Calculated properties

formula	case	method	result
the transition state of the gas-phase abstraction Pt(MeCp)(CH3)3 + CF3 → Pt(cyclo[C(CH2)CHCHCHCH])(CH3)3 + CHF3	doublet path	ωB97X-D3(BJ)	absolute frequency of the imaginary mode 1695 cm-1; q$_{Hirshfeld}$ (first reactant fragment) 0.06 e; excess of spin-up over spin-down electrons on the first reactant's atoms 0.47
the transition state of the gas-phase protolysis Sn(CH3O)2Cl2 + CH3OH → Sn(CH3O)3Cl + HCl	singlet path	ωB97X-D3(BJ)	absolute frequency of the imaginary mode 255 cm-1; q$_{Hirshfeld}$ (first reactant fragment) -0.05 e